Q: What does PBEsol give for gallium (Ga) (space group Im-3m) (remark: doubtful: it includes the strain energy of another functional's geometry)?
A: The relative energy E_rel (reference: Cmce structure) is 33.22 meV atom⁻¹.

Task: estimate the rigid-ion Morse (force field) result for α-quartz SiO2 (space group P3221).
Answer: relative energy E_rel (reference: Cmce structure) -97.45 meV atom⁻¹